* KCuCl3 in Pnma: r²SCAN+U bulk modulus B 20 GPa
* MnInO(AsO4) in P-1: r²SCAN+U+rVV10 crystal density 5.34 g/cm³, decomposition energy ΔEd (compound minus competing phases) 10 meV/atom
* SrCoMoN3 in P-1: r²SCAN+rVV10 magnetic moment 0.00 μ_B/atom
* Ti2NbO5 in P-1: r²SCAN+U calculated bandgap energy 0.50 eV
* ZnGa2S4(110) slab in P-42m: r²SCAN specific surface energy 0.66 J m-2
* Li2MoTcO6 in R3: r²SCAN+U magnetic moment 0.00 μ_B/atom
* Ni3InP5 in P4/mbm: r²SCAN+rVV10 magnetic moment 0.00 μ_B/atom
* Co2Pd2Zn3 in I4/mmm: r²SCAN bulk modulus B 160 GPa
* Co2IrO4 in P-3m1: r²SCAN+U average volume per atom 10.9 Å^3/atom
* Ba3B2 in I4/mmm: r²SCAN average volume per atom 40.9 Å^3/atom
* AgNi3Fe2O4(BO3)2 in P2/m: r²SCAN+U formation energy -1.64 eV atom⁻¹
* CaPdF4 in I4/mcm: HSE formation energy -2.75 eV atom⁻¹
* TiFe2Ga4 in I4/mmm: r²SCAN max. atomic moment 2.93 Bohr magnetons, volume magnetization μ0M 0.64 T, spin polarization ratio at the Fermi energy (absolute value) 7 %, energy change from FM to the most stable non-FM ordering 6.7 meV per magnetic atom
* MgIr2Si4O12 in P-1: HSE calculated bandgap energy 3.71 eV
* TiAlSi2C3N in P3m1: r²SCAN crystal density 3.59 g/cm³, decomposition energy ΔEd (compound minus competing phases) 177 meV/atom, cohesive energy Ec 6.28 eV atom⁻¹
* GdFe3Be2 in P6/mmm: r²SCAN average volume per atom 13.3 Å^3/atom
* Co3ZnGa3 in P63/mmc: r²SCAN crystal density 8.32 g/cm³, decomposition energy ΔEd (compound minus competing phases) 180 meV/atom, cohesive energy Ec 3.44 eV atom⁻¹, density of states at the Fermi level 0.32 per eV per atom
* FeAsO3 in R-3: r²SCAN+U+rVV10 calculated minimum direct band gap 1.68 eV
* Ca2GaSnN3 in P21/m: HSE average volume per atom 15.3 Å^3/atom
* TaV2In in Pm-3m: r²SCAN average volume per atom 17.2 Å^3/atom
* Al2Ge2O7(-111) slab in P-1: r²SCAN specific surface energy 1.34 J m-2
* zinc-blende CoO in F-43m: r²SCAN+U shear modulus G 37 GPa, E-modulus 102 GPa [observed: CoO (Fm-3m): Young's modulus 170 GPa (before the drop near the Néel temperature); CoO (rock salt, Fm-3m): shear modulus 72 GPa (single crystal, 300 K, Hill average from single-crystal constants, resonance)]
* Sn2Si in P-3m1: r²SCAN magnetic moment 0.00 μ_B/atom
* TeS2(110) slab in P212121: r²SCAN+D4 (remark: perhaps lowered by a distortion) specific surface energy 0.18 J m-2
* Ca2TaTe4 in Immm: r²SCAN magnetic moment 0.00 μ_B/atom
* BaRh2SiS6 in C2: r²SCAN average volume per atom 22.2 Å^3/atom
* MgFe2PdCuAl3 in P4mm: a learned potential, on a structure that the potential relaxed and DFT didn't volume after relaxation with a machine-learning interatomic potential instead of DFT 13.07 Å^3/atom, MLIP formation energy (MLIP-relaxed structure, no DFT relaxation) -0.382 eV atom⁻¹, MLP-predicted formation energy with respect to competing phases for a structure relaxed by the MLP only, without DFT 33 meV/atom
* Na3CdBiO in Cmcm, (130) surface: r²SCAN+rVV10 specific surface energy 0.46 J m-2
* Ge3Si in P3m1: r²SCAN crystal density 4.64 g/cm³, decomposition energy ΔEd (compound minus competing phases) 25 meV/atom, cohesive energy Ec 4.05 eV atom⁻¹
* La2O3 in Pbcn: r²SCAN crystal density 6.27 g/cm³, decomposition energy ΔEd (compound minus competing phases) 56 meV/atom, cohesive energy Ec 6.90 eV atom⁻¹ [observed: La2O3 (P-3m1): density 6.51 g/cm³ (approximate), cohesive energy 6.98 eV per atom (atomization enthalpy at 298 K, from measured heats, thermochemical cycle)]
* W3Re2B4C3 in P3m1: r²SCAN crystal density 14.24 g/cm³, decomposition energy ΔEd (compound minus competing phases) 10 meV/atom, cohesive energy Ec 7.52 eV atom⁻¹, density of states at the Fermi level 0.18 per eV per atom
* Na10Cu6MgO12 in Cm: r²SCAN+U crystal density 3.85 g/cm³